Simulation summary

At the r2SCAN+rVV10 level, the band of the Si-O stretch of OH bonded to Hf and Si (one mode per cell) at the reacting site before the step O-H* + (O)2HfCl2* → (O)3HfCl* + HCl (earlier: HfCl4 binds at O-H and loses Cl as HCl, then the grafted group loses Cl as HCl to another O-H) on amorphous SiO2 with 4.1 OH per nm² (1.5 nm² cell) (remark: one small patch, and a learned potential made the glass) shows a d_avg of the bonds involved in the stretching mode of 1.682 Å and a Cartesian spring constant between the bonded atoms along the internuclear axis of 17.6 eV/Å².